DFT-PBEsol predicts that KIrS2 (P-3m1) has an elastic constant C13 of 39.56 GPa, an elastic constant C33 of 112.3 GPa, an elastic constant C44 of 31.36 GPa, a Poisson's ratio (Hill average) of 0.273, a longitudinal speed of sound in a polycrystal of 4.654 km/s and a transverse speed of sound in a polycrystal of 2.599 km/s. rVV10 gives V2ZrS5Te (P3m1) (lattice fixed to that of V2MoS5Te) a net magnetic moment of 0.18 μB per atom.